{"formula": "Ta3W2", "sg": "I4/mmm", "case": "(001) surface", "xc": "DFT (r2SCAN)", "surface energy σ [J m⁻²]": 2.86}
{"formula": "InAsSe3", "sg": "R3m, No. 160", "xc": "r2SCAN+rVV10", "V/N [Å^3/atom]": 24.2}
{"formula": "MgAgHg", "sg": "I4mm, No. 107", "xc": "DFT (r2SCAN)", "mass density [g/cc]": 9.66, "decomposition energy (negative if stable) [meV/atom]": -7, "E_coh [eV/atom]": 1.85, "total DOS at the Fermi energy [per eV per atom]": 0.26}
{"formula": "Ta4Nb2C5", "sg": "C2/m", "xc": "DFT (LDA)", "V/N [Å^3/atom]": 11.6}
{"formula": "Ag4SnSe4", "sg": "Cmcm, No. 63", "xc": "r2SCAN+rVV10", "total magnetic moment per atom [μB/atom]": 0.00}
{"formula": "Dy2Rh3Si", "sg": "R-3m", "case": "(01-12) surface", "xc": "DFT (r2SCAN)", "work function φ [eV]": 3.68}
{"formula": "LaMoO5", "sg": "P2_1/c, No. 14", "xc": "DFT (r2SCAN)", "shear modulus [GPa]": 18, "modulus of elasticity in tension [GPa]": 49}
{"formula": "Ca3Ga2Ge3", "sg": "Pnma, No. 62", "xc": "DFT (r2SCAN)", "V/N [Å^3/atom]": 22.5}